In substituting for Ti (InTi) (site 1 of 2) in NbTi2Si3C6 (space group P3m1) (1 in 6) was studied in DFT (r2SCAN), where its average DOS within approximately ±0.4 eV of the Fermi level equals 0.181 states/eV per atom.
A neutral interstitial H atom (H_i) in Ti2InN (space group R3m) (28-atom cell) was studied in DFT (PBEsol), where its average DOS within approximately ±0.4 eV of the Fermi level equals 0.502 states/eV per atom.
Within DFT (PBEsol), Ag substituting for Y (AgY) in yttrium tetraboride (YB4) (space group P4/mbm) (1 in 8) is found to have an average DOS within approximately ±0.4 eV of the Fermi level of 0.137 states/eV per atom.
A neutral interstitial C atom (C_i) in SrMoNiP2 (space group I-4m2) (25-atom cell) was studied in hybrid DFT (HSE06), where its average DOS within approximately ±0.4 eV of the Fermi level equals 0.309 states/eV per atom.
Within HSE12s, Pb substituting for In in Hf3InN (space group Cmcm) (1 in 6) is found to have an average DOS within approximately ±0.4 eV of the Fermi level of 0.388 states/eV per atom.
Mg substituting for Sc (MgSc) in ScHfSb (space group P4/nmm) (1 in 8) was studied in optB86b-vdW, where its average DOS within approximately ±0.4 eV of the Fermi level equals 0.753 states/eV per atom.
A neutral vacancy on the Ta sublattice (VTa) (site 2 of 3) in Ta3Mo3C4 (space group P4mm) (40-atom cell) was studied in DFT (r2SCAN), where its average DOS within approximately ±0.4 eV of the Fermi level equals 0.454 states/eV per atom.
Y6BiO12 (space group R-3) was studied in hybrid DFT (HSE06) (remark: doubtful: a reported test of magnetic order or of stability may not show what is said of it), where its average DOS within approximately ±0.4 eV of the Fermi level equals 0.468 states/eV per atom.
Within r²SCAN+D4, Sr3Zn8Ga3 (space group P-1) is found to have an average DOS within approximately ±0.4 eV of the Fermi level of 0.382 states/eV per atom.
Within r²SCAN+D3(BJ), a neutral vacancy on the Te sublattice (VTe) (site 3 of 5) in TiPt4Se5Te5 (space group P3m1) (45-atom cell) is found to have an average DOS within approximately ±0.4 eV of the Fermi level of 0.354 states/eV per atom, a spin polarization near EF of 9.78 % and a largest local magnetic moment (spin contribution) of 0.136 μB.
A neutral Zn-on-Ag antisite (ZnAg) (site 5 of 5) in Ag12Zn3Sn (space group P4/mmm) (32-atom cell) was studied in DFT (PBEsol), where its average DOS within approximately ±0.4 eV of the Fermi level equals 0.279 states/eV per atom.
A neutral vacancy on the Pd sublattice (VPd) in Pd4Zn2SnGe (space group P4/mmm) (32-atom cell) was studied in r²SCAN+D3(BJ), where its average DOS within approximately ±0.4 eV of the Fermi level equals 0.366 states/eV per atom.
Within DFT (LDA), Co substituting for Ni (CoNi) in ScNi2Zn10 (space group P-1) (1 in 4) is found to have an average DOS within approximately ±0.4 eV of the Fermi level of 0.486 states/eV per atom.
Within r²SCAN-L, HfZrIr2Ni2 (space group Pm) is found to have an average DOS within approximately ±0.4 eV of the Fermi level of 0.739 states/eV per atom.
Within DFT (r2SCAN), As substituting for Si in Cr4Al13Si4 (space group I-4m2) (1 in 8) is found to have an average DOS within approximately ±0.4 eV of the Fermi level of 0.337 states/eV per atom, a spin polarization near EF of -3.31 %, a net spin magnetization integrated over the cell of 3.967 μB and a largest local magnetic moment (spin contribution) of 0.610 μB.
Au5Cu4Ga2 (space group C2/m) was studied in r²SCAN-L, where its average DOS within approximately ±0.4 eV of the Fermi level equals 0.288 states/eV per atom.
ScHf5N6 (space group C2/m) was studied in r²SCAN+SOC, where its average DOS within approximately ±0.4 eV of the Fermi level equals 0.287 states/eV per atom.
Within mBEEF, Hg substituting for Al (next to 3 Ir, 2 Ni and 3 Rh) in IrRhNiAl3 (space group P3m1) (1 in 18) is found to have an average DOS within approximately ±0.4 eV of the Fermi level of 0.488 states/eV per atom.
Sc6Se2S3 (space group C2/m) was studied in optB88-vdW, where its average DOS within approximately ±0.4 eV of the Fermi level equals 0.564 states/eV per atom.
Ni substituting for Co (NiCo) in Pt2Co2SiGe (space group P4mm) (25% Ni) was studied in r²SCAN+rVV10, where its average DOS within approximately ±0.4 eV of the Fermi level equals 0.652 states/eV per atom and its spin polarization near EF equals -4.13 %.
Within DFT (LDA), Y5Ge6 (space group Cmmm) is found to have an average DOS within approximately ±0.4 eV of the Fermi level of 0.477 states/eV per atom.
Within DFT (r2SCAN), a neutral vacancy on the Ni sublattice (VNi) (site 4 of 4) in Ni9CuSi2 (space group P4/mmm) (48-atom cell) is found to have an average DOS within approximately ±0.4 eV of the Fermi level of 0.788 states/eV per atom, a spin polarization near EF of -44.17 %, a net spin magnetization integrated over the cell of 10.59 μB and a largest local magnetic moment (spin contribution) of 0.619 μB.
Pb substituting for Sn (Pb_Sn) in V3Sn (space group P4/mmm) (1 in 8) was studied in DFT (r2SCAN), where its average DOS within approximately ±0.4 eV of the Fermi level equals 0.871 states/eV per atom.
Within DFT (r2SCAN), 4H-Ag (space group P63/mmc) is found to have an average DOS within approximately ±0.4 eV of the Fermi level of 0.261 states/eV per atom.